DFT results

| compound | system | method | remark | calculated gap of the thin slab with its surface states (with Ga in the top atomic layer (a covered site)) [eV] | highest occupied level of the slab (with Ga in the top atomic layer (a covered site), relative to vacuum) [eV] | lowest unoccupied level of the slab (with Ga in the top atomic layer (a covered site), relative to vacuum) [eV] | calculated gap of the thin slab with its surface states (with Ga in the top atomic layer (a site that bears an adatom)) [eV] | highest occupied level of the slab (with Ga in the top atomic layer (a site that bears an adatom), relative to vacuum) [eV] | lowest unoccupied level of the slab (with Ga in the top atomic layer (a site that bears an adatom), relative to vacuum) [eV] |
|---|---|---|---|---|---|---|---|---|---|
| H-covered AlN(0001)-2×2 with N adatoms | neutral Ga atom on Al's site, lateral cell size 1.00 nm² | HSE06-D3(BJ)//r²SCAN+rVV10 | its k-points omit Γ, so the gap may be too wide | 5.00 | -6.73 | -1.73 | 4.93 | -6.79 | -1.87 |